Computed values

Formula, Symmetry, System, Theory, Remark, Surface energy [J/m²]
SrCaNF, R3m, "(11-20) surface, 7.2 Å film", PET-MAD-S 1.6 (machine-learned potential), -, 1.07
NTaV, P3m1, "(11-20) surface, film thickness 6.0 Å", r²SCAN, -, 2.98
Cu2MgSe2, R-3m, "(10-11) surface, film thickness 10.0 Å", HSE06, -, 0.45
Ge4Hf2Ti3, P21/c, "(100) surface, film thickness 12.9 Å", optB88-vdW, doubtful: it includes the strain energy of another functional's geometry, 1.73